{"formula": "monoclinic hafnium oxide", "sg": "P2₁/c, No. 14", "case": "complex formed by an indium substitutional on hafnium and a silicon substitutional on hafnium, charge 0, spin 1/2, about C1 symmetry, nucleus: O with 1 Si at 1.73 Å and 1 Hf at 2.22 Å, with the most spin", "xc": "DD-PBE0 on HSE06 geometries", "remark": "a lower, rearranged state exists", "Fermi contact hyperfine coupling a_iso of ¹⁷O [MHz]": -65.5, "anisotropic ¹⁷O hyperfine coupling constant b (A∥ = a + 2b) [MHz]": -82.6, "¹⁷O quadrupolar coupling constant C_Q [MHz]": 8.36, "net spin within the atom's Voronoi cell [electrons]": 0.505}